compound & symmetry & system & method & remark & result \\
\hline
tungsten monocarbide & P-6m2, hexagonal & free-standing (0001) nanofilm (thickness 4.97 nm), 35 atomic layers, W-terminated on both sides, T = 300 K, transport along [1-100] & r2SCAN meta-GGA & not checked against measurements & ballistic conductance per width 18.4 G₀/nm; ballistic conductance per cross-sectional area 0.287 ×10¹⁵ S/m²; ratio to the bulk's ballistic conductance per area 1.09; ratio to the bulk's conductivity (at the same constant relaxation time) 1.06 \\
cobalt disilicide & Fm-3m, cubic & free-standing (111) nanofilm (thickness 0.61 nm), conduction along [1-21] at 300 K, slab of 6 atomic layers cleaved to leave Si 0.77 Å above the underlying Co plane on each face, ordered array of 8.2 N adatoms per nm² on the upper face & PBEsol on rescaled r2SCAN geometries & not checked against measurements & ballistic conductance per width 5.35 G₀/nm; ballistic conductance per cross-sectional area 0.675 ×10¹⁵ S/m²; ratio to the bulk's ballistic conductance per area 0.824; ratio to the bulk's conductivity (at the same constant relaxation time) 0.432; ratio to the clean film's ballistic conductance (along the same crystal direction) 0.655 \\
osmium & P63/mmc, hexagonal & free-standing (0001) nanofilm (thickness 0.22 nm), 1 monolayer, 300 K, transport along [1-100] & RPBE on rescaled r2SCAN geometries & not checked against measurements; the relaxation wasn't fully converged; functionals differ widely on its moments & ballistic conductance per width (Fermi level shifted by -0.2 eV) 10.5 G₀/nm; ballistic conductance per width (Fermi level shifted by -0.1 eV) 10.7 G₀/nm; ballistic conductance per width (Fermi level shifted by +0.1 eV) 10.2 G₀/nm; ballistic conductance per width (Fermi level shifted by +0.2 eV) 9.91 G₀/nm \\
tantalum monophosphide & I41md, tetragonal & free-standing (001) nanofilm (thickness 0.57 nm), 4 atomic planes, different top and bottom terminations (top: Ta), 300 K, current flow in the better-conducting in-plane ⟨100⟩ direction & PBEsol on rescaled r2SCAN geometries & not checked against measurements; functionals differ widely on its moments & ballistic conductance per width (Fermi level shifted by -0.2 eV) 6.51 G₀/nm; ballistic conductance per width (Fermi level shifted by -0.1 eV) 6.34 G₀/nm; ballistic conductance per width (Fermi level shifted by +0.1 eV) 4.98 G₀/nm; ballistic conductance per width (Fermi level shifted by +0.2 eV) 5.32 G₀/nm \\